Simulation summary

compound; theory; remark; result
Li₂CO₃(001) (zabuyelite type)–Sn(100) interface; r²SCAN+rVV10 with HSE06 band edges; -; Schottky barrier to the conduction band 3.77 eV
TiTc(100) (Pm-3m)/BaAgP(10-10) (P6₃/mmc) contact; r²SCAN+rVV10 with HSE06 band edges; this method failed a lab check: a barrier's change between two metals on one substrate; "Schottky barrier to the conduction band 0.771 eV; Schottky barrier to the valence band -0.0362 eV"
TiSi₂(010) (Fddd) with a PtSe₂(0001) (P-3m1) overlayer; r²SCAN+rVV10; -; "work of separation 0.742 J/m²; minimum distance across the interface d_min 2.48 angstrom; contact potential difference V_CPD 0.573 eV"
Fddd Ag2SO4(001) on Pn-3m Cu2O(111); r²SCAN+rVV10 with HSE06 band edges; -; "valence band offset ΔEv (positive if lower in Cu₂O) -1.62 eV; conduction band offset ΔEc (positive if lower in Cu₂O) -0.410 eV"
Sr₄As₂O(110) (I4/mmm) deposited on TiO₂(110) (P4₂/mnm); r²SCAN+rVV10 with HSE06 band edges; -; "valence band offset ΔEv (positive if lower in TiO₂) 2.83 eV; conduction band offset ΔEc (positive if lower in TiO₂) 1.21 eV"
NiO(100) (Fm-3m) with an Al(100) (Fm-3m) overlayer; r²SCAN+rVV10; this method failed a lab check: work of separation; work of separation 2.40 J/m²
I41/amd HfSiO4(100) on P63/mmc WSe2(0001); r²SCAN+rVV10; -; "work of separation 0.379 J/m²; minimum distance across the interface d_min 3.04 angstrom; interface dipole barrier 0.180 eV"
monolayer Sb₂Te₂Se stacked on monolayer GaSe; r²SCAN+rVV10; -; "binding energy per unit area 13.4 meV Å⁻²; vertical distance between the layers 3.62 angstrom; interfacial dipole step ΔV 0.0344 eV"
Cu₂O(111) (cuprite type)–Ag(001) interface; r²SCAN+rVV10; -; interface distance d_int 1.61 angstrom
Si(100) (Fd-3m) with a Sb₂Te₃(0001) (R-3m) overlayer, coincidence cell 4; r²SCAN+rVV10; -; "work of separation 0.747 J/m²; minimum distance across the interface d_min 2.61 angstrom; interface dipole barrier -0.145 eV"
Pnma SrCaSn(001) on Fd-3m Si(111); r²SCAN+rVV10 with HSE06 band edges; -; "valence band offset ΔEv (positive if lower in Si) 0.310 eV; conduction band offset ΔEc (positive if lower in Si) -0.187 eV"
P21/c La2SiO5(010) on Fdd2 PtF4(010); r²SCAN+rVV10 with HSE06 band edges; -; "valence band offset ΔEv (positive if lower in PtF₄) 0.701 eV; conduction band offset ΔEc (positive if lower in PtF₄) 3.64 eV"